With r2SCAN+rVV10, we obtain for Ce₂K₃Se₆Th in C2/m, No. 12 a Ce 5d partial density of states at the Fermi level per eV per Ce atom of 0.81, a Ce 4f partial density of states at the Fermi level per eV per Ce atom of 2.26, a Th 6d partial density of states at the Fermi level per eV per Th atom of 0.94, a Th 5f partial density of states at the Fermi level per eV per Th atom of 0.28 and a Se 4p partial density of states at the Fermi level per eV per Se atom of 0.048.
With DFT (r2SCAN), we obtain for GaRu₄V₃ in Pmmm, No. 47 a V 3d partial density of states at the Fermi level per eV per V atom of 1.44, a Ru 4d partial density of states at the Fermi level per eV per Ru atom of 0.49, a Ga 4s partial density of states at the Fermi level per eV per Ga atom of 0.027 and a Ga 4p partial density of states at the Fermi level per eV per Ga atom of 0.045.
With DFT (r2SCAN), we obtain for CrMnNbTi in F4̄3m, No. 216 a Ti 3d partial density of states at the Fermi level per eV per Ti atom of 0.87, a Nb 4d partial density of states at the Fermi level per eV per Nb atom of 0.49, a Cr 3d partial density of states at the Fermi level per eV per Cr atom of 1.14 and a Mn 3d partial density of states at the Fermi level per eV per Mn atom of 0.70.
Calculations on GaIn₂Ti₉ in P4/mmm, No. 123 with DFT (r2SCAN) yield a Ti 3d partial density of states at the Fermi level per eV per Ti atom of 0.69, an In 5s partial density of states at the Fermi level per eV per In atom of 0.018, an In 5p partial density of states at the Fermi level per eV per In atom of 0.23, a Ga 4s partial density of states at the Fermi level per eV per Ga atom of 0.014 and a Ga 4p partial density of states at the Fermi level per eV per Ga atom of 0.19.
With DFT (r2SCAN), we obtain for Ti2MnPt2CuGa2 in P-4m2 a Ti 3d partial density of states at the Fermi level per eV per Ti atom of 0.77, a Mn 3d partial density of states at the Fermi level per eV per Mn atom of 0.91, a Pt 5d partial density of states at the Fermi level per eV per Pt atom of 0.26, a Cu 3d partial density of states at the Fermi level per eV per Cu atom of 0.030, a Ga 4s partial density of states at the Fermi level per eV per Ga atom of 0.029 and a Ga 4p partial density of states at the Fermi level per eV per Ga atom of 0.16.
Calculations on Ga₂InSe₄ in P4̄2m, No. 111 with r2SCAN+rVV10 yield an In 5s partial density of states at the Fermi level per eV per In atom of 0.35, an In 5p partial density of states at the Fermi level per eV per In atom of 0.13, a Ga 4s partial density of states at the Fermi level per eV per Ga atom of 0.25, a Ga 4p partial density of states at the Fermi level per eV per Ga atom of 0.12 and a Se 4p partial density of states at the Fermi level per eV per Se atom of 0.19.
With DFT (r2SCAN), we obtain for La8Co3Rh2 in C2/m a La 5d partial density of states at the Fermi level per eV per La atom of 0.67, a La 4f partial density of states at the Fermi level per eV per La atom of 0.070, a Co 3d partial density of states at the Fermi level per eV per Co atom of 0.26 and a Rh 4d partial density of states at the Fermi level per eV per Rh atom of 0.16.
With DFT (r2SCAN), we obtain for Al₄Ir₂LaRu in R3̄m, No. 166 a La 5d partial density of states at the Fermi level per eV per La atom of 0.93, a La 4f partial density of states at the Fermi level per eV per La atom of 0.078, a Ru 4d partial density of states at the Fermi level per eV per Ru atom of 0.40, an Ir 5d partial density of states at the Fermi level per eV per Ir atom of 0.39 and an Al 3p partial density of states at the Fermi level per eV per Al atom of 0.20.
Calculations on ScCo3Al2 in P-3m1 with DFT (r2SCAN) yield a Sc 3d partial density of states at the Fermi level per eV per Sc atom of 0.21, a Co 3d partial density of states at the Fermi level per eV per Co atom of 0.43 and an Al 3p partial density of states at the Fermi level per eV per Al atom of 0.17.
Calculations on IrPt₂Rh₃ in P4/mmm, No. 123 with DFT (r2SCAN) yield a Rh 4d partial density of states at the Fermi level per eV per Rh atom of 1.27, an Ir 5d partial density of states at the Fermi level per eV per Ir atom of 0.99 and a Pt 5d partial density of states at the Fermi level per eV per Pt atom of 0.89.
With DFT (r2SCAN), we obtain for Mn₈N in P4₂/mnm, No. 136 a Mn 3d partial density of states at the Fermi level per eV per Mn atom of 0.50 and a N 2p partial density of states at the Fermi level per eV per N atom of 0.074.
With DFT (r2SCAN), we obtain for BaPt2Zn3 in P6/mmm a Ba 5d partial density of states at the Fermi level per eV per Ba atom of 0.56, a Pt 5d partial density of states at the Fermi level per eV per Pt atom of 0.15 and a Zn 3d partial density of states at the Fermi level per eV per Zn atom of 0.009.